Mo(110)-(2×1)-O (θ = 1/2, 3-fold hollow sites), surface Mo atom (bonded to 2 O and 10 Mo, and to O of the adsorbate; 1.1 Å below the adsorbate-free surface's top heavy atom) beside reacted N2O (split into N2 (on Mo) and O (on Mo)), at a coverage of 0.89/nm² by RPBE ΔSCF on r2SCAN+rVV10 geometries (remark: other products may be lower) → Mo 3d5/2 core-level binding energy relative to EF (calibrated against one experimental peak) 228.56 eV, Mo 3d5/2 binding energy shift relative to the substrate peak 0.66 eV